{"formula": "RbBrCl2", "sg": "P63/mmc", "case": "Se substituting for Br, 1 in 8", "xc": "revTPSS", "net μ_spin per cell [Bohr magnetons]": 1, "largest local magnetic moment (spin contribution) [Bohr magnetons]": 0.486}